| Compound | System | Functional | Remark | Theoretical band-gap change ΔEg for jellium electron doping of the pure host to the same carrier concentration [eV] | Absorption-edge blueshift for the pristine host with as many added electrons and a uniform compensating background [eV] | Electron optical mass in the jellium-doped pure host at equal carrier density [m_0] | Drude plasma frequency of the pristine host with the same electron concentration and a uniform compensating background [eV] |
|---|---|---|---|---|---|---|---|
| β-Ga2O3 (space group C2/m) doped with 9.5×10²⁰ cm⁻³ Hf substituting for 2.5% of the Ga | neutral dopant in a periodic supercell, site coordinated by 6 O, undoped r2SCAN lattice parameters, without SOC | TASK on r2SCAN geometries | the same calculation in HSE06 missed its lab check | -0.034 | 0.953 | 0.437 | 1.73 |
| ZnO:Sb (P6₃mc) with [Sb] = 8.8×10²⁰ cm⁻³ (2.08% of Zn sites) | without spin-orbit coupling, r2SCAN cell size and shape kept as before doping, periodically spaced neutral dopants, local point group 3m | r2SCAN | the same calculation in HSE06 missed its lab check; another form is close in energy, and other methods may prefer it | -0.018 | 1.162 | 0.437 | 1.67 |